Calculated properties

Cs2Sc2HfSe6 (space group C2/m) was studied in r²SCAN+rVV10, where its ΔHf equals -1.82 eV/atom.